compound & system & functional & remark & result \\
\hline
near-interface B_C in SiO$_2$/4H-SiC (polar faces) & Si-coordinated site (CN = 4) in 4H-SiC, d = 1.3 Å from interface 1, (0001) Si face in contact with SiO$_2$ & HSE06 & one site in one model & integrated spin density in charge state -1 0.00 μ_B; shortest bond length of the B atom, to Si, charge state -1 1.915 Å; net atomic charge on the B atom from IAO population analysis, charge state -1 -1.21 e \\
a Si vacancy near the interface of HfSiO4 on Si(001) & 4.6 Å into the Si from interface 1, the upper (001) face of Si against HfSiO4, at a site bonded to 4 Si & HSE06 & one site in one model & integrated spin density in charge state +2 0.00 μ_B; nearest Si–Si spacing across the vacancy for q = +2 2.80 Å \\